Calculated properties

Er4BaSi5O17 in P21/m, #11 | DFT-r2SCAN | modulus of elasticity in shear 58.0 GPa | modulus of elasticity 151 GPa | Poisson's ratio 0.30 | crystallographic density Dx 5.72 g/cm3 | bulk modulus (K) 124 GPa | universal elastic anisotropy index 0.68
GaNi5Y12 in Immm, #71 | DFT-r2SCAN | interband ε2 at 3 eV 12 | interband ε2 at 5 eV 5.5
KNpS2 in R-3m | r2SCAN+rVV10 shifted to the HSE06 gap | long-wavelength index of refraction 2.48 | ion-clamped dielectric constant 6.16 | birefringence Δn at long wavelengths 0.669 | birefringence at a wavelength of 589 nm 0.345 | photon energy hν at the 1 per micron onset of direct absorption 1.38 eV | computed absorption onset relative to the band gap 0.02 eV
Ga4ZnPt2 in R-3m, #166 | DFT-r2SCAN | CIELAB lightness L* 81 | a* 5 | CIE 1976 b* coordinate 8 | chroma C* 10
AlCa2Si in Amm2, #38 | DFT-r2SCAN | principal EFG component Vzz at the Al site -1.06 ×10²¹ V/m² | EFG asymmetry parameter η at the Al site 0.93 | magnitude of the Al quadrupole coupling constant 3.77 MHz | highest nuclear quadrupole resonance frequency of aluminum 1.01 MHz | principal EFG component Vzz at the Si site 0.37 ×10²¹ V/m² | EFG asymmetry parameter η at the Si site 0.51
Ir5VSc2B2 in P4/mbm, #127 | DFT-r2SCAN | minimum iridium–boron bond distance d_min 2.19 Å | minimum vanadium–iridium bond distance d_min 2.64 Å | minimum scandium–boron bond distance d_min 2.66 Å
AlCu3La2Ge4 in P-4m2, #115 | DFT-r2SCAN | unscreened free-carrier plasma energy ħω_p 3.08 eV | unscreened plasma energy (minimum over polarisation directions) 1.48 eV | lowest plasmon energy 14.64 eV | fraction of incident sunlight absorbed by an opaque specimen 44 % | visible transmittance T_vis at a film thickness of 10 nm 20 % | width of the photon-energy range with hyperbolic dispersion 0.00 eV
In4Ag3Ba in P4/mmm, #123 | DFT-r2SCAN | reflectance at a wavelength of 450 nm 67 % | reflectance at a wavelength of 550 nm 66 % | reflectance at a wavelength of 633 nm 73 % | reflectance at a wavelength of 650 nm 76 %